Computed values

MACE-MPA-0 (machine-learned potential) gives YAgAl in P-6m2 (remark: without LO-TO splitting) a top optical phonon of 254 cm⁻¹.

r2SCAN predicts that Sr2LaSc3Sn2O12 in R3, No. 146 has a mean electron mass of 0.90 electron masses.

r2SCAN gives Ni5Ge in C2/m, No. 12 a density of states within about 0.2 eV of the Fermi level of 0.922 states/eV per atom, a spin polarisation near the Fermi level of -53.94 % and a largest spin moment on one atom of 0.489 μB.

PBEsol predicts that the V_Ru (q = 0) defect (site 3 of 3) in Ru7IrSi8 in Fmmm, No. 69 (32 atoms per supercell, pure elements as reference) has a defect formation energy of 1.8 eV.

vdW-DF-cx gives the (010) facet of Cs2OsO2F4 in C2/m, No. 12 (6.3 Å slab) a calculated smallest direct gap of 1.212 eV.

rSCAN gives Ta substituting for V in TiV4W in F-43m (1 in 16) (remark: doubtful: it includes the strain energy of another functional's geometry) a substitution energy of 0.5 eV.

r2SCAN predicts that the (010) surface of CdHg4SeTe4 in Imm2 (4.6 Å film) has an electron affinity of 4.1 eV.

r2SCAN predicts that CaPtAl2 in R3m, No. 160 has an energy of formation of -0.9 eV per atom.

r2SCAN gives Ni3AgC in Pm-3m (remark: doubtful) a volume of 11 Å³ per atom.

r2SCAN predicts that the (001) facet of ScGe3 in Cmcm, No. 63 (7.6 Å slab) has a surface energy of 1.0 J/m².

PET-MAD-S 1.6 (machine-learned potential) predicts that the (11-20) facet of MAX-phase Ti2GaC (4.6 Å slab) has a surface energy of 2.5 J/m².

SevenNet-l3i5 (machine-learned potential) predicts that YCo2Zn in R3m, No. 160 has an energy of formation of -0.3 eV per atom.